## trigonal Ge$_{2}$Sc$_{2}$Te$_{5}$ in No. 164, ordered P$\bar{3}$m1 structure with 14% unlike-atom pairs
DFT (LDA) results
N(E) within ~0.4 eV of E$_{F}$: 0.223 states/eV per atom

## hexagonal NbSiC$_{2}$ in No. 186
DFT-PBE results
formation enthalpy: 0.1 eV/atom

## ScAl3B2N6 in P1
DFT-PBE results
computed band gap E$_{g}$: 2.7 eV

## anduoite (RuAs$_{2}$), at 4 gigapascals
DFT-PBEsol results
remark: without LO-TO splitting
top zone-centre optical mode: 315 cm⁻¹